formula & space group & functional & powder-averaged static SHG coefficient [pm/V] & maximum static SHG coefficient for parallel polarizations [pm/V] \\
\hline
monoclinic Zn$_{2}$(BF$_{4}$)As & C2 & r2SCAN, static, by perturbation theory & 3.90 & 6.66 \\
monoclinic Ga$_{15}$P$_{5}$Se$_{11}$ & Cm & r2SCAN, static, by perturbation theory & 52.48 & 102.76 \\
orthorhombic InGaSe$_{2}$S & Cmc2$_{1}$ & r2SCAN, static, by perturbation theory & 9.67 & 13.96 \\
sulvanite-type copper tantalum telluride & - & r2SCAN, static, by perturbation theory & 23.27 & 31.80 \\